Compound  Space group  System  Theory  Remark  Change in relaxed work of separation per V atom (bulk-to-surface segregation energy, negative if embrittling) [eV]  Relative change in relaxed W_sep vs. the pure crystal [%]
Rh  Fm-3m  cleavage through a sheet of V on Rh sites in the (111) plane, 4.0 V per nm² or 1 per 4 primitive cells of the plane, neutral cell, cut between atomic planes 2.19 Å apart  PBEsol on rescaled r²SCAN geometries  the same calculation in r2SCAN missed its lab check; may be of another magnetic state  0.42  5.6